Formula; Space group; Method; Electron density of states mass [m_e]; Effective density of conduction states at 300 K [per cm³]; Distance to the next conduction band [eV]; Hole mass [m_e]; Hole density of states mass [m_e]; Effective density of valence states at 300 K [per cm³]
C15H15NO3S; P-1; r2SCAN+rVV10; 6.0; 3.7e+20; 0.01; 12; 10; 8.1e+20